DFT results

| formula | case | theory | remark | ¹¹⁵In quadrupolar coupling constant C_Q [MHz] | electric field gradient asymmetry parameter |
|---|---|---|---|---|---|
| amorphous InGaZnO4 (cooled at 270 K/ps) | In atom (with a share of the trapped electrons; neighbours O at 2.07, 2.17 and 2.43 Å; nearest metal Zn at 2.87 Å; 2.94 Å from the defect) at an O vacancy holding one H (charge -1; as H on metal; the missing O was bonded to 1 In, 1 Ga and 2 Zn; nearest metals Ga at 1.9 Å, Zn at 2.4 Å, Zn at 2.5 Å, In at 2.9 Å and Ga at 3.4 Å) | LAK on r2SCAN geometries | such values missed their lab check, which had only other elements; a learned potential made the glass; it may ionize in a larger cell; metals trap two of the electrons, and in HSE06 such forms are almost never as stable as charge +1 | -446 | 0.81 |